formula	symmetry	method	theoretical smallest direct gap including spin–orbit coupling (SOC) [eV]
K2NaAcCl6	P21/c	r²SCAN+rVV10	6.06
orthorhombic rubidium tantalum sulfide Rb₄Ta₂S₁₁	Pca2₁	r²SCAN+rVV10	1.92
Ca3SbP	R3c	r²SCAN+rVV10	1.73
trigonal cesium lithium thorium fluoride CsLiThF₆	P312	DFT (r2SCAN)	7.01
Sn2ClF3	P21/m	r²SCAN+rVV10	3.32
tetragonal CsRbK₂OI₂	I4mm	r²SCAN+rVV10	1.75
monoclinic cesium silver mercury chloride CsAgHgCl₄	P2₁/m	r²SCAN+rVV10	1.97
orthorhombic Rb₂HgBrCl₃	Immm	r²SCAN+rVV10	2.82
RbCaHgBr5	C2/c	r²SCAN+rVV10	2.73
trigonal CsV₂SbO₈	P3̄	DFT (r2SCAN)	3.41
rhombohedral sodium thallium indium bromide NaTl₂InBr₆	R3̄	r²SCAN+rVV10	2.94
monoclinic Ta₂OCl₈	C2/m	r²SCAN+rVV10	3.25